{"formula": "triclinic MgMo3S4 (magnesium molybdenum sulfide)", "sg": "#1", "xc": "TASK", "calculated energy band gap [eV]": 1.61}
{"formula": "triclinic SeS7", "sg": "#1", "xc": "HSE06", "calculated energy band gap [eV]": 2.59}